Simulation summary

PBEsol on HSE06 geometries run on AlN, S-vacancy pair (S_{N}–Vac_{N}), charge state -1, total spin 1/2, approximate point group C1 finished: combined contribution of all aluminum atoms to the net spin magnetisation = 0.70 electrons, combined contribution of all nitrogen atoms to the net spin magnetisation = 0.28 electrons, combined contribution of all sulfur atoms to the net spin magnetisation = 0.01 electrons
r2SCAN on HSE06 geometries run on α-Al2O3 [R-3c], La on Al's site next to a vacancy of O, charge +1, spin 1/2, about C1 symmetry finished: combined contribution of all aluminum atoms to the net spin magnetisation = 0.49 electrons, combined contribution of all lanthanum atoms to the net spin magnetisation = 0.22 electrons, combined contribution of all oxygen atoms to the net spin magnetisation = 0.28 electrons